crystal  case  functional  mean distance from Al to 3 Se neighbours (for the defect's Al, 64-site cell, one k-point) [Å]
sphalerite ZnSe  complex of Al incorporated on the Zn sublattice and In incorporated on the Zn sublattice, charge 0, Cs symmetry  RPBE at r2SCAN's lattice  2.447